Q: What does LAK on r2SCAN+rVV10 geometries give for Si-doped 2H-MoS₂ (P63/mmc) with 2.08% of S sites substituted (7.7×10²⁰ cm⁻³) (bulk layered host at its undoped r2SCAN+rVV10 lattice constants, regularly spaced neutral dopants, without spin-orbit effects) (remark: not checked against measurements; one dopant per cell can't show mixed charge states)?
A: The no. of free carriers per dopant (host conduction or valence band) is 0.00.

Task: estimate the HSE06 (relaxed in HSE06) result for an O vacancy in amorphous In-Ga oxide (In:Ga = 1:5) (31 sampled sites that can trap electrons, Fermi level at the conduction band minimum) (remark: a learned potential made the glass; not checked against measurements).
Answer: percentage of sites whose stable charge state is +2 55 % and percentage of sites whose stable charge state is 0 45 %

Task: estimate the HSE06 on r2SCAN geometries result for an O atom (bonded to 2 Ga and 2 Zn; 2.69 Å from the defect) at an O vacancy holding one H (charge -1; as H on metal; the missing O was bonded to 1 In, 1 Ga and 2 Zn; nearest metals Zn at 1.9 Å, Zn at 2.0 Å, Ga at 2.2 Å, In at 2.2 Å and Ga at 3.4 Å) in amorphous In-Ga-Zn oxide (In:Ga:Zn = 1:4:1) (remark: such values missed their lab check; a learned potential made the glass; metals trap two of the electrons, and in HSE06 such forms are almost never as stable as charge +1; includes a lasting rearrangement of the glass; the sign means little, as η is near 1).
Answer: ¹⁷O C_Q 3.61 MHz

Task: estimate the rev-vdW-DF2 on r2SCAN+rVV10 geometries result for the reaction Al-O + HCl → Al-Cl + H-O of one molecule with one Al-O bond in glassy Al₂SiO₅ (single site chosen for a low-energy TS and product: bond length 1.7 Å, Al under attack bound to 4 O, departing O bound to 2 Al with a bond angle of 126°) (remark: the same calculation in r2SCAN+rVV10 missed its lab check on reaction energies; a learned potential made the glass; other bonds change too; the search is unsure in glasses with a metal; the molecule falls apart with no barrier; the attacked bond doesn't fully break).
Answer: net reaction energy E_rxn (reference: molecule in vacuum and empty glass matrix, negative values favorable) -0.94 eV

Q: What does HSE06 give for H in an interstitial position in ordered In₀.₅Al₀.₅P (space group No. 115)?
A: The nearest-neighbor H-P distance (charge state +1) is 1.44 Å and the nearest-neighbor H-Al distance (charge state -1) is 1.85 Å.

Q: What does HSE06 give for Au on In's site in zinc-blende InP (space group F-43m) (charge +1, spin 3/2, about Td symmetry, nucleus: P with 1 Au at 2.45 Å and 3 In at 2.58 Å, 2.45 Å from the atom with the most spin, mean of 4 alike) (remark: the ground state is unsure; the isotropic part lacks core polarization)?
A: The ³¹P principal hyperfine coupling constant (smallest in magnitude) is 24.4 MHz, the ³¹P hyperfine parameter Ayy (principal value of intermediate magnitude) is 24.4 MHz and the ³¹P principal hyperfine coupling constant (largest in magnitude) is 114 MHz.

Q: What does HSE06 on r2SCAN geometries give for a metal with a share of the trapped electrons at an O vacancy (charge 0) in non-crystalline In–Ga–Zn oxide with [In]:[Ga]:[Zn] = 4:2:3 (remark: such values missed their lab check, which had only other elements; a learned potential made the glass; some sites may ionize in a larger cell; some sites include a lasting rearrangement of the glass)?
A: The average absolute ¹¹⁵In quadrupole coupling constant C_Q over 24 sites occupied by In is 245 MHz, the smallest absolute ¹¹⁵In quadrupole coupling constant C_Q among 24 sites where the atom is In is 87 MHz, the highest absolute value of C_Q(¹¹⁵In) across 24 sites occupied by indium is 478 MHz, the site-to-site variation in the absolute ¹¹⁵In quadrupole coupling constant C_Q (1σ, 24 indium sites) is 96 MHz, the mean magnitude of the ¹¹⁵In quadrupolar coupling constant C_Q over the 4 sites coordinated by 3 O is 330 MHz and the mean magnitude of the ¹¹⁵In quadrupolar coupling constant C_Q over the 13 sites coordinated by 4 O is 254 MHz.

Task: estimate the ωB97M-V//ωB97X-D3(BJ) result for the gas-phase insertion SiH(CH3)3 + SiF2 → CH3Si(CH3)2SiHF2.
Answer: Eckart κ(T) for the highest transition state at T = 100 °C 1.1, Eckart κ(T) for the highest transition state at T = 200 °C 1.1, Eckart κ(T) for the highest transition state at T = 300 °C 1.1 and Eckart κ(T) for the highest transition state at T = 400 °C 1

Q: What does HSE06 give for a Se dopant on a N site in wurtzite AlN (charge 0, spin 1/2, about Cs symmetry, nucleus: N with 4 Al at 1.86 to 1.90 Å, 1.88 Å from the atom with the most spin, mean of 2 alike)?
A: The ¹⁴N principal hyperfine coupling constant (smallest in magnitude) is 33.7 MHz, the ¹⁴N A-tensor eigenvalue of intermediate magnitude is 33.9 MHz, the largest-magnitude principal component of the nitrogen-14 hyperfine interaction is 40.4 MHz and the core spin-polarisation contribution to the ¹⁴N Fermi contact term is -1.41 MHz.

Task: estimate the HSE06 ΔSCF on r2SCAN geometries result for interstitial Pt in wurtzite GaN (space group P63mc) (charge +4, atom: N with 3 Ga at 1.95 to 2.00 Å and 1 Pt at 2.08 Å, 2.1 Å from the defect) (remark: such values missed their lab check).
Answer: binding-energy shift of the N 1s photoemission peak from its position in the defect-free material 1.84 eV

Q: What does rev-vdW-DF2 give for an ordered monolayer of the amine C18H39N (R-NH2 → RNH2*, R = octadecyl) on bare tetragonal W₂N(001), of the β-Mo₂N type (5.46 molecules per square nanometre, with 1 in the computational cell) (remark: this kind of calculation missed its lab check; such changes were mostly too negative; its size may be too small, as electrons can leak through the layer)?
A: The work function change upon coating is -2.56 eV.

Q: What does PBEsol ΔSCF on r2SCAN+rVV10 geometries give for a C atom (bonded to 3 H and N; one of 4 alike) of intact adsorbed Mo(NtBu)2(NMe2)2 on adsorbate-free Cu (111) facet (coverage 0.67 × 10¹⁴ cm⁻²) (remark: its lab check passed, but had no case like this)?
A: The C 1s binding energy (referenced to the Fermi level, calibrated to one measured line) is 285.41 eV.

Task: estimate the DD-r2SCAN result for C on O's site next to W on Hf's site in monoclinic HfO2 (space group P21/c) (in its lowest form at each charge) (remark: the supercell may bias an open shell's anisotropy; not checked against measurements).
Answer: ∂E^f/∂ε_biax, (001) plane, tensile ε > 0, q = -1, EF = VBM 18 meV/% and ∂E_form/∂ε for [100] uniaxial loading with free lateral relaxation, tensile strain positive, charge -1, Fermi energy at the VBM -58 meV/%

Task: estimate the HSE06 on r2SCAN geometries result for an H atom (neighbours In at 1.83 Å (which has 4 O); nearest O at 2.41 and 2.62 Å; H at 1.44 Å) at two interstitial H from a split H2 (charge 0; as one H on metal and a hydroxyl; the metals nearest to either H are In at 1.8 Å, Ga at 2.6 Å, In at 2.7 Å, In at 2.7 Å and In at 2.8 Å) in In-Ga-O in the amorphous phase (In:Ga at. ratio 2:1) (remark: such values missed their lab check, which had only other elements; a learned potential made the glass).
Answer: ²H quadrupole coupling constant C_Q 0.041 MHz and electric-field-gradient (EFG) asymmetry η 0.34

Q: What does HSE06 ΔSCF on r2SCAN+rVV10 geometries give for a Cl atom (bonded to Cl, and to Si of the surface) of intact adsorbed Cl2 on clean β-Si₃N₄(0001) surface (coverage 0.67 × 10¹⁴ cm⁻²) (remark: not checked against measurements; the surface is metastable, as it has a lower form; at best metastable, as a reacted form is lower; less sure, as electrons probably drifted into a level that the hole pulls down)?
A: The Cl 2p3/2 core-level shift with respect to Cl bound to another Cl in gaseous Cl₂ is -1.05 eV.

Q: What does BEEF-vdW on rescaled rev-vdW-DF2 geometries give for inward migration of N at the mixed Si/Ti-terminated (131) surface of C54-TiSi₂ (axes a < b < c, the most weakly bound atom of an adsorbed layer of 5.4 N atoms/nm² (4 per cell), with the others left on the surface, from its most stable site on the surface to that up to 2.15 Å deep) (remark: not checked against measurements; a lower route may have been missed)?
A: The energy barrier for the entire pathway, neglecting zero-point vibrational energy is 1.15 eV.

Task: estimate the HSE06 result for an O–Ge defect pair (Oᵢ–Ge_Ga) in beta-Ga₂O₃ (space group No. 12) (charge 0, spin 1/2, on the Ga site with 4 O at a mean 1.84 Å, about C1 symmetry, nucleus: Ga with 6 O at 1.93 to 2.07 Å, 2.89 Å from the atom with the most spin) (remark: this charge is never the stable one).
Answer: ⁶⁹Ga nuclear quadrupole coupling eQV_zz/h -12.0 MHz, EFG asymmetry (Vxx − Vyy)/Vzz 0.45, Voronoi spin population of the atom -0.004 electrons, s contribution to the site's PAW-sphere spin magnetisation -0.001 electrons, spin-up minus spin-down p occupation in the atom's PAW sphere -0.003 electrons and atomic d spin population ρd (PAW sphere) -0.001 electrons

Q: What does r2SCAN+rVV10//rev-vdW-DF2 give for the reaction cyclo[CH(SiH3)CHCHCHCH]* → (Cp)* + SiH3* on Si-terminated ZrSi2(021) (axes c < a < b) (remark: the same calculation in rev-vdW-DF2 missed its lab check)?
A: The activation barrier relative to the adsorbed reactant is 1.03 eV and the transition-state energy referenced to the vapor-phase reactant is -0.51 eV.

Task: estimate the r2SCAN+rVV10 result for one Cs atom on suspended single-layer 1T-PtS₂ with a closest-spaced pair of V_S, one per face (remark: not checked against measurements; the empty opening is metastable).
Answer: through-plane migration barrier across the sheet from the landing site 4.84 eV

Task: estimate the detailed balance with unit sticking on RPBE//rev-vdW-DF2 result for RuF₅(ads) on RuAl(110) with Al/Ru termination (remark: the same calculation in rev-vdW-DF2 missed its lab check on binding energies).
Answer: lg(k_des/s⁻¹) at T = 200 °C -22.0, lg(k_des/s⁻¹) at T = 300 °C -15.0 and lg(k_des/s⁻¹) at T = 400 °C -10.2

Q: What does RPBE-D3//r2SCAN+rVV10 give for adsorbed SiH₃ on Si(111):H with every surface Si site bearing one H (not dissociated, surface concentration 0.87E14 cm-2) (remark: not checked against measurements; at best metastable, as a reacted form is lower in r2SCAN+rVV10)?
A: The adsorption energy (negative if bound) is -0.18 eV.

Q: What does PBEsol on r2SCAN geometries give for migration of the Be interstitial in ZrN (space group No. 225) (remark: not checked against measurements)?
A: The migration energy for three-dimensional diffusion is 1.37 eV and the dissolution energy of Be at the rate-limiting saddle point (reference: bulk beryllium) is 5.81 eV.

Q: What does r2SCAN give for MgF2 (space group P42/mnm) (rutile-type structure, in tension along [001], other stresses relaxed) (remark: past the first instability in r2SCAN)?
A: The length of the most stretched Mg–F bond at 20% tensile strain is 2.187 Å, the length of the most stretched Mg–F bond at 22.5% tensile strain is 2.217 Å, the length of the most stretched Mg–F bond at 25% tensile strain is 2.248 Å, the length of the most stretched Mg–F bond at 27.5% tensile strain is 2.279 Å, the length of the most stretched Mg–F bond at 30% tensile strain is 2.310 Å and the length of the most stretched Mg–F bond at 32.5% tensile strain is 2.342 Å.

Task: estimate the r2SCAN result for a Zn atom (bonded to 4 O; 3.77 Å from the defect) at interstitial H (charge +1; as a hydroxyl; nearest metals Ga at 2.3 Å, Zn at 2.4 Å, Zn at 2.5 Å, Zn at 2.5 Å and Ga at 2.9 Å) in low-density amorphous InGaZnO₄ (5.53 g/cm³) (remark: such values missed their lab check; a learned potential made the glass; the sign means little, as η is near 1).
Answer: ⁶⁷Zn NMR quadrupolar coupling parameter C_Q -28.4 MHz and electric-field-gradient (EFG) asymmetry η 0.96

Task: estimate the LAK on r2SCAN geometries result for an O atom (bonded to 3 In and 1 Zn; 3.75 Å from the defect) at an O vacancy holding one H (charge +1; as H on metal; the missing O was bonded to 3 In and 1 Zn; nearest metals In at 2.1 Å, In at 2.2 Å, In at 2.6 Å, Zn at 3.3 Å and In at 3.4 Å) in In-Zn-O in the amorphous phase (In:Zn at. ratio 5:1) (remark: such values missed their lab check; a learned potential made the glass).
Answer: ¹⁷O C_Q 2.34 MHz

Task: estimate the HSE06 on r2SCAN geometries result for an O atom (bonded to 2 In and 1 Ga; 2.67 Å from the defect) at an O vacancy with two H 2.1 and 4.1 Å away (charge +2; as one H on metal and a hydroxyl; the missing O was bonded to 1 In and 2 Ga; the metals nearest to the vacant site are Ga at 2.4 Å, In at 2.5 Å, Ga at 2.6 Å, In at 3.2 Å and In at 3.3 Å) in non-crystalline In–Ga–Zn oxide with [In]:[Ga]:[Zn] = 3:2:1 (remark: such values missed their lab check; a learned potential made the glass).
Answer: ¹⁷O C_Q 5.89 MHz

Task: estimate the binary-encounter-Bethe (BEB) theory on Hartree-Fock orbitals with an ωB97M-V threshold result for gaseous MnS (name: manganese monosulfide) (remark: not checked against measurements; its ionization threshold is unsure).
Answer: Maxwellian EII rate coefficient at kT_e = 2 eV 9.9e-16 m³/s

Task: estimate the harmonic transition-state theory on RPBE//rev-vdW-DF2 result for CpRu(CO)2Et* → CpRu(CO)2(C2H4)* + H* on Ru(0001) with 7.5 NH per nm² preadsorbed (cell cross-section 1.59 nm^2) (remark: the layer has a lower arrangement that the search missed; may be too fast, as any rise to the separated fragments isn't counted; the reactant is unbound in this method, so this means little).
Answer: log10 of the rate constant of the forward reaction in s⁻¹ at 200 °C -2.6, log10 of the rate constant of the forward reaction in s⁻¹ at 300 °C -0.1 and log10 of the rate constant of the forward reaction in s⁻¹ at 400 °C 1.7

Task: estimate the TASK result for a near-interfacial H_i defect in the a-Al₂O₃/single-layer MoS₂ heterostructure (0.1 Å from interface 2 on the monolayer MoS₂ side, q = +1: bonded to 1 O, q = -1: bonded to 1 Al) (remark: one site in one model; one charge is only metastable; includes a wider rearrangement of the stack; its depth differs with its charge; the same calculation in HSE06 missed its lab check).
Answer: E(+1/-1) − Ev, 1L-MoS₂ 3.43 eV

Task: estimate the DD-RSH-CAM result for In on Sn's site in Zn2SnO4 (space group P4122) (remark: a charge may not be stable; this method missed its lab check on levels).
Answer: ZPL energy for electron capture by the 0 charge state 2.88 eV, dFC (electron capture, initial charge state 0) 1.52 eV, average phonon energy ⟨ħω⟩ for electron trapping at a defect of charge 0 42 meV, Huang–Rhys factor (lower bound) for electron capture in the 0 charge state 36.0, classical nonradiative multiphonon (NMP) barrier for electron capture in charge state 0 0.30 eV and PL band maximum ħω_max for radiative capture of a CBM electron in charge state 0 1.36 eV

Q: What does PBEsol on rescaled r2SCAN geometries give for a freestanding 0.69-nm-thick (100)-oriented thin film of NbAs (space group No. 109) (slab of 4 atomic layers, ordered N adlayer (2.4 atoms/nm²) on the top surface) (remark: not checked against measurements)?
A: The nitrogen adsorption energy ΔE_ads per adatom (referenced to ½ N₂, negative if favorable, without zero-point correction) is -2.87 eV.

Q: What does ωB97X-D3(BJ) give for the reactant complex of the gas-phase ligand exchange Ti(N(CH3)2)2Cl2 + AlH3 → TiH(N(CH3)2)2Cl + AlH2Cl (in the singlet electronic state)?
A: The entropy relative to the separated reactants at 298 K and 1 bar is -179.6 J/(mol K), the length of the extra titanium-aluminum bond connecting the two reaction partners is 2.81 Å, the Mayer bond order of the additional Ti–Al bond between the two reactants is 0.23, the length of the extra nitrogen-aluminum bond connecting the two reaction partners is 1.93 Å, the Mayer bond order of the additional N–Al bond between the two reactants is 0.65 and the Hirshfeld charge of the first reactant fragment is 0.11 e.